DFT (PBE) run on monoclinic ordered TiGe₀.₅Si₁.₅ in P2/c, under biaxial strain of +3% in the (001) plane finished: density of states within about 0.4 eV of the Fermi level = 0.372 states/eV per atom
PBE+D3(BJ) run on trigonal Mo₂S₇TeV₂ in P3m1 finished: density of states within about 0.4 eV of the Fermi level = 0.364 states/eV per atom, spin polarisation near the Fermi level = -24.30 %, largest spin moment on one atom = 0.766 μB
optB88-vdW run on monoclinic HfSe₈Ti₂Zr in P2/m finished: density of states within about 0.4 eV of the Fermi level = 0.233 states/eV per atom
DFT-LDA run on monoclinic ordered Sn₀.₁₂₅Si₀.₈₇₅ in P2₁/m, uniaxial strain ε = -1.6% along [001] finished: density of states within about 0.4 eV of the Fermi level = 0.118 states/eV per atom, energy relative to the unstrained cell = 2.240 meV/atom, uniaxial stress, positive in tension = -2.228 GPa
r2SCAN meta-GGA run on Hf2Ni2GeSi in Pmn21 (remark: doubtful: the average over energy may be far from the value at the Fermi level itself, and can even change the other way) finished: density of states within about 0.4 eV of the Fermi level = 0.332 states/eV per atom
WC run on Ta2WRu9 in P4/mmm finished: density of states within about 0.4 eV of the Fermi level = 1.011 states/eV per atom
r2SCAN meta-GGA run on orthorhombic Nb₂O₈TaW in Cmm2 finished: density of states within about 0.4 eV of the Fermi level = 0.383 states/eV per atom
DFT (PBEsol) run on cubic Fe₃NiSi in P2₁3, under biaxial strain of +2.4% in the (001) plane finished: density of states within about 0.4 eV of the Fermi level = 0.928 states/eV per atom, spin polarisation near the Fermi level = -29.71 %, largest spin moment on one atom = 2.212 μB, energy relative to the unstrained cell = 12.11 meV/atom, mean in-plane stress, positive in tension = 7.201 GPa